Simulation summary

## Ta2IrCo5 (Amm2, No. 38)
LDA results
density of states within about 0.2 eV of the Fermi energy: 0.900 states/eV per atom

## ordered Mg0.4Cd0.6Se (Cm, No. 8)
r²SCAN results
formation energy from the elements: -1.04 eV/atom

## NbRhGe (F-43m), +1.5% uniaxial strain along [110]
r²SCAN results
strain energy Es: 2.533 meV/atom
axial stress under uniaxial loading (tensile positive): 3.224 GPa

## MgMo2Si2 (P4/mbm, No. 127)
SOGGA results
formation energy from the elements: -0.42 eV/atom

## Fe2Co3Ge (P-3m1, No. 164), -1% uniaxial strain along [0001]
MACE-MPA-0 (machine-learned potential) results
V/N: 11.7 Å³/atom

## Ag2GaAlO4 (P-3m1, No. 164)
TASK results
remark: doubtful
harmonic mean of the directional hole effective masses: 2.263 m_0

## CaMgSi3 (Pmn2_1, No. 31)
r²SCAN results
V/N: 22.6 Å³/atom

## Hg3Ga3S3Te2Se (P31m, No. 157)
r2SCAN+D3(BJ) results
density: 6.832 g/cm^3
mean nearest-neighbour (NN) spacing: 2.517 Å
lattice parameter along the a axis: 6.157 Å
c: 9.188 Å
mean Hg-site bond distance (CN = 4): 2.829 Å

## wurtzite zinc monosulfide, +2.25% shear strain between [1-100] and [0001]
Stillinger-Weber (force field) results
strain energy Es: 0.646 meV/atom
tangential stress: 0.473 GPa

## Ga5AlAs4Bi2 (P3m1, No. 156)
GGA-PBEsol results
lowest Γ-point phonon frequency excluding acoustic modes (imaginary reported as negative): 22.12 cm-1
average κL at 300 K: 6.113 W/(m·K)
κL perpendicular to c at 300 K: 8.018 W/(m·K)
lattice thermal conductivity (κxx + κyy + κzz)/3 at 300 K with one isotope per element: 6.159 W/(m·K)

## AuMgBi (F-43m, No. 216), at 3 GPa
HSE06 results
calculated band gap: 0.00 eV

## Ga2AlBSb4 (P3m1, No. 156), -1% biaxial strain in the (0001) plane
rev-vdW-DF2 results
V/N: 26.8 Å³/atom